[r2SCAN ΔSCF on r2SCAN+rVV10 geometries] α-cristobalite SiO2(101) with 4.9 single silanols per nm², C atom (bonded to H, 2 C and Sc; C-C 1.42 to 1.43 Å, C-Sc 2.43 Å) of intact adsorbed ScCp3, coverage 0.61 per nm² (remark: not checked against measurements; partly dissociated, with a bond stretched by over 18%): core-level C 1s binding-energy shift (relative to C bonded to H, 2 C and Sc in gaseous ScCp3) = -1.12 eV, initial-state part of the C 1s shift (relative to C bonded to H, 2 C and Sc in gaseous ScCp3) = -0.51 eV, final-state (screening) part of the C 1s shift (relative to C bonded to H, 2 C and Sc in gaseous ScCp3) = -0.61 eV
[r2SCAN ΔSCF on r2SCAN+rVV10 geometries] a-HfO₂ with OH coverage of 6.7 nm⁻², C atom (bonded to H, O and 2 C) of intact adsorbed AlMe2(OiPr), 0.84 nm⁻² coverage (remark: not checked against measurements; one small patch, and a learned potential made the glass): C 1s binding energy shift relative to C bonded to H, O and 2 C in gas-phase AlMe2(OiPr) = -1.11 eV, initial-state part of the C 1s shift (relative to C bonded to H, O and 2 C in gaseous AlMe2(OiPr)) = 0.07 eV, final-state (screening) part of the C 1s shift (relative to C bonded to H, O and 2 C in gaseous AlMe2(OiPr)) = -1.18 eV